Computed values

rev-vdW-DF2//r2SCAN+rVV10 gives the etch step (*O)2SiF2 + HF(g) → (*O)SiF3 + *OH (HF breaking the Si-O back bond, with a neighbouring group of the surface as the proton's relay; once the site has reacted with 1 HF) on a-SiO₂ with a free-OH surface coverage of 1.4 groups/nm² (Si center, neighbors before reaction F (1.58 Å), F (1.58 Å), O (1.59 Å) and O (1.61 Å), scission of the 1.61 Å bond, 1.45 nm² cell) (remark: not checked against measurements; one patch of a glass that a learned potential made; one site of one small amorphous model; the surface is metastable, as it has a lower form) a reactant adsorption energy (negative if bound) of -0.48 eV.